compound & theory & remark & ΔE$_{ads}$ from the free atom (negative = exothermic) [eV] \\
\hline
Ni/Au(111) (single adatom, 3% biaxial compression) & RPBE & the same calculation in r2SCAN+rVV10 missed its lab check on metal adatoms; the adatom is metastable, as it's lower once it enters or rearranges the surface & -2.505 \\
single W adatom on a coherently strained Nb bilayer on a substrate of Ta(110) & GGA-PBEsol & the same calculation in r2SCAN+rVV10 missed its lab check on metal adatoms; the added element's arrangement is assumed & -6.743 \\
N adatom on Rh(110) & RPBE & not checked against measurements & -5.045 \\
single Co adatom on a coherently strained Ru bilayer on a substrate of Cu(111) & RPBE & the same calculation in r2SCAN+rVV10 missed its lab check on metal adatoms; the adatom is partly embedded, or the surface buckles under it; probably depends on the cell's size; the added element's arrangement is assumed & -3.925 \\